1. rhombohedral YOF in R-3m, (0001) surface, 12.5 Å film: LDA valence band maximum below the vacuum level 6.7 eV
2. GaAlAs2 in P3m1, No. 156, (11-20) face, slab thickness = 8.0 Å: PET-MAD-S 1.6+D3(BJ) (machine-learned potential) E_surf 0.8 J/m2
3. CaSiGe in R3m, No. 160, (11-20) face, slab thickness = 11.7 Å: PBEsol E_surf 1.0 J/m2
4. niobium(III) nitride in I41md, No. 109, (110) face, slab thickness = 5.1 Å: PBEsol valence band maximum below the vacuum level 3.1 eV
5. zinc-blende mercury(II) selenide in F-43m, No. 216, (110) face, slab thickness = 6.5 Å: PBEsol+D3 (remark: doubtful: it includes the strain energy of another functional's geometry) E_surf 0.4 J/m2
6. CuSb2GaSe5 in P3m1, sheet, 2 layers: PBE+D3(BJ) (remark: doubtful) electron work function 4.5 eV
7. CuGaI4 in I-4, No. 82, Ni dopant on a Cu site, substitution level 1/5: HSEsol (remark: doubtful) calculated largest E_g near the Fermi energy 2.407 eV
8. rutile iridium(IV) oxide: PBE electronic DOS in a window of about ±0.2 eV centered on the Fermi energy 0.505 states/eV per atom